Formula; Symmetry; Case; Functional; Remark; Result
LaYSbBi; R3m; +1% uniaxial strain along [11-20]; hybrid DFT (HSE06); -; calculated bandgap 0.00 eV
monoclinic Tl2SnF2Cl4; C2/m, #12; -; rev-vdW-DF2; -; effective mass of electrons 0.82 m0
trigonal Al2B2P3N; P3m1, #156; -; DFT (r2SCAN); -; "density ρ 2.846 g/cm^3; mean nearest-neighbour (NN) spacing 1.968 angstrom; cell parameter a 3.314 angstrom; c lattice constant 11.20 angstrom; mean distance between the nitrogen site and the 4 closest atoms 1.965 angstrom"
rhombohedral AuVF6; R-3, #148; on the lattice of AgVF6; DFT-PBEsol; -; calculated bandgap 0.60 eV
orthorhombic diindium selenide; Pnnm, #58; at 2 GPa; DFT-PBEsol; -; average DOS within approximately ±0.4 eV of the Fermi level 0.302 states/eV per atom
tetragonal LiSr2AuO4; P4/mmm, #123; +2% biaxial strain in the (001) plane; mBJ; -; calculated bandgap 2.65 eV
triclinic C7H9NO2S; P1, #1; at 2 GPa; SCAN+rVV10; doubtful; harmonic mean of the directional hole effective masses 2.474 m0
tetragonal Pb4SSeTe2; P4/mmm, #123; -; GFN1-xTB (tight binding); -; volume per atom 27.6 Å3/atom